We ran PBEsol on cubic (zinc blende) AlN with 6.25 cation% substitutional Zn and compensating N vacancies (2.08% of N sites) (zero stress, one Al45Zn3N47 special quasirandom structure (SQS)) (remark: not checked against measurements) and found that its energy relative to the wurtzite-type (B4) structure is 25.2 meV per formula unit.
When fluorinated m-HfO2(-111) (18.3 F/nm²) with adsorbed CF (coverage 0.76 per nm², reacted: CF2 (with F from the surface, on Hf)) is calculated with RPBE-D3//r2SCAN+rVV10 (remark: not checked against measurements; the surface is metastable, as it has a lower form; other products may be lower), the E_ads for reactive adsorption from the gas phase (negative if exothermic) is -1.10 eV.
When the etch reaction 1/2 Cr2O3(s) + 3 Hhfac(g) → Cr(hfac)3(g) + 1.5 H2O(g) of bulk Cr2O3 (R-3c) is calculated with r2SCAN+rVV10, the overall reaction energy per removed atom is -0.72 eV.
When TiCpNCl2 adsorbed on N/Ti-terminated TiN(100) is calculated with rev-vdW-DF2 (remark: this method missed its lab check), the formation energy relative to Ti(s), CH4(g), HCl(g), NH3(g) and H2(g) is 0.36 eV.
When the gas-phase dissociative electron attachment e⁻ + C5Me5 → C10H14⁻ (SMILES C=C1C(C)=C(C)C(C)=C1C) + H (parent molecule: pentamethylcyclopentadienyl radical) is calculated with ωB97M-V//ωB97X-D3(BJ) (remark: not checked against measurements), the thermochemical onset at 0 K is 2.04 eV.
When an O atom (bonded to 3 Ga; 2.63 Å from the defect) at an O vacancy holding two H (charge 0; as two H on metals; the missing O was bonded to 1 In and 2 Ga; nearest metals Ga at 1.8 Å, In at 2.1 Å, Ga at 2.5 Å, Zn at 3.3 Å and Ga at 3.4 Å) in amorphous phase of In-Ga-Zn-O with 2:3:1 cation stoichiometry is calculated with r2SCAN (remark: such values missed their lab check; a learned potential made the glass), the nuclear quadrupole coupling constant C_Q of ¹⁷O is 4.27 MHz and the quadrupolar asymmetry parameter ηQ is 0.55.
We ran optB88-vdW//rev-vdW-DF2 on the reaction CH3CH(CH3)O* → CH3C(CH3)O* + H* on Si-terminated C54-TiSi2(111) (remark: the same calculation in rev-vdW-DF2 missed its lab check) and found that its ETS − EIS, with the adsorbed reactant as initial state is 1.36 eV.
We ran r2SCAN on wurtzite Al0.67Sc0.33N:Hf with 18.8% cation-site substitution and 6.25% of cation sites vacant for charge compensation (zero stress, one Al20Sc16Hf9N48 special quasirandom structure (SQS)) (remark: the same calculation in r2SCAN+rVV10 missed its lab check) and found that its ε∞ perpendicular to c is 5.57 and its optical dielectric constant along the c-axis is 6.11.
We ran PBEsol + Boltzmann transport with electron-phonon scattering on NaCl-type ScS (remark: the same calculation in r2SCAN missed its lab check on Hall coefficients for a constant mean free path) and found that its ordinary Hall coefficient R0 in the weak-field limit at 295 K (negative for electron-like carriers) is -1.54 ×10⁻¹⁰ m³/C and its phonon-limited μH(295 K) is 6.1 cm²/(V s).
When interstitial F at the metastable form of the coincidence interface of Al3Sc(111) with N-terminated wurtzite AlN(000-1) (one solute atom per 1.16 nm², matched at 4:13 surface cells, rotated by 13.9°, AlN strained by 3.2% and 3.2%) is calculated with RPBE (remark: the same calculation in r2SCAN missed its lab check; an idealized interface, with no sites tried inside the AlN; the clean interface may be only metastable; the conductor would break within itself first; the fracture surfaces are metastable; includes a transfer of charge that parted faces wouldn't have), the Rice-Wang ΔW_sep per solute, solute retained on the cleaved AlN surface (< 0 embrittling) is 1.67 eV.
We ran scalar-relativistic r2SCAN on a neutral S atom interacting with a neutral Cd atom in vacuum (lowest state found, V(r)/(Z_1Z_2e²/4πε_0r)) (remark: not checked against measurements) and found that its interatomic screening function at 0.6 Å separation is 0.0445, its interatomic screening function at 0.7 Å separation is 0.0316, its interatomic screening function at 0.8 Å separation is 0.0215, its interatomic screening function at 0.9 Å separation is 0.0146, its interatomic screening function at 1 Å separation is 0.0101 and its interatomic screening function at 1.1 Å separation is 0.00706.
When nickel atoms randomly occupying aluminum lattice sites in Ni2Al3 (P-3m1) (Al-site fraction 20%, overall site fraction 12.0/100) is calculated with PBEsol, the typical nearest-neighbour Al–Al separation is 2.74 Å, the typical separation of Al from its nearest Ni neighbour is 2.37 Å and the typical nearest-neighbour Ni–Ni separation is 2.40 Å.
When Ir(CH2CHCH2)(CO)3 adsorbed on Si-terminated IrSi(011) (axes b < a < c) is calculated with detailed balance with unit sticking on optB88-vdW//rev-vdW-DF2 (remark: the same calculation in rev-vdW-DF2 missed its lab check on binding energies), the log10(kd/s⁻¹) for desorption at 200 °C is -8.8, the log10(kd/s⁻¹) for desorption at 300 °C is -3.7 and the log10(kd/s⁻¹) for desorption at 400 °C is -0.1.
When the reaction Mo(NH2)(OH)* → Mo(NH2)* + OH* on Mo/N-terminated β-Mo2N(001) is calculated with rev-vdW-DF2 (remark: the program warned about an electronic state), the Mo–O distance in the transition state, breaking bond is 2.52 Å, the ν‡ (magnitude of the imaginary frequency, fixed slab) is 174 cm^-1, the net Bader charge of the adsorbate at the transition state is -0.54 e and the zero-point energy correction to the forward activation energy is -0.02 eV.
We ran r2SCAN+rVV10 on the band of the antisymmetric C-H stretch of CH3 bonded to Si (2 modes per cell) at the reacting site after the step SiH3CH3(g) → SiH2CH3* + H* (at an adatom and the nearest rest atom (bare Si and bare Si)) on clean Si(111)-2×2 with adatoms (1.5 nm² per periodic cell) (remark: not checked against measurements; this method's intensities are noisy on Si and Ge, and weak ones by twofold or more; the product may have lower forms) and found that its per-cell infrared absorption intensity for light polarized normal to the surface is 1.7 km/mol.
When HfO2 with the monoclinic P21/c structure and dual cation substitution by Lu (12.5%) and Ta (12.5%) (zero stress, one Hf24Lu4Ta4O64 special quasirandom structure (SQS)) is calculated with LDA (remark: not checked against measurements), the orientationally averaged ε∞ is 5.08.